r²SCAN run on La2LuO7Sb in Imma finished: nearest neighbours (Sb–O) = 1.98 Å, nearest neighbours (Lu–O) = 2.20 Å, nearest neighbours (La–O) = 2.31 Å
r²SCAN run on GaMg3Rh3 in Cmmm finished: bulk modulus = 106 GPa
r²SCAN run on CTi2Tl MAX phase finished: interband ε2 (3 eV) = 14, interband ε2 (5 eV) = 11
r²SCAN run on Ir2Mg2Sc in Cmmm finished: colour CIELAB (L*) = 81, colour CIELAB (a*) = 1, colour CIELAB (b*) = 12, colour CIELAB (C*) = 12
r²SCAN + spin-orbit coupling run on Mg3MnO4 in Cmmm finished: magnetic anisotropy constant = 0.044 MJ/m³, magnetic anisotropy energy = 0.021 meV per magnetic atom
r²SCAN run on Ir5PdV2 in Amm2 finished: resistivity times mean free path along worst axis = 15.9 ×10⁻¹⁶ Ω m²
r²SCAN+rVV10 run on Zn3InSb3 in R-3 finished: absorption of a small sphere in water (400 to 700 nm) = 11 μm²/μm³, absorption of a small sphere in water (700 to 1350 nm) = 6.9 μm²/μm³
r²SCAN run on LaNbSn3 in P6_3/mmc finished: interband ε2 (0.5 eV) = 21, interband ε2 (0.75 eV) = 22, interband ε2 (1 eV) = 30, interband ε2 (1.25 eV) = 22, interband ε2 (1.5 eV) = 30, interband ε2 (2 eV) = 24
r²SCAN run on PdPt3Ru2 in P4/mmm finished: volume = 15 Å³ per atom
r²SCAN run on Y3Ni4B4C3 in I4/mmm finished: interband ε2 (3 eV) = 11, interband ε2 (5 eV) = 5.6
r²SCAN+U run on Cu2As2O7 in C2/m finished: mean Bader basin volume (Cu) = 9.6 Å³, mean Bader basin volume (As) = 7.0 Å³, mean Bader basin volume (O) = 13.6 Å³
r²SCAN run on GeNiZr4 in P4/mcc finished: states at the Fermi level = 0.86 per eV per atom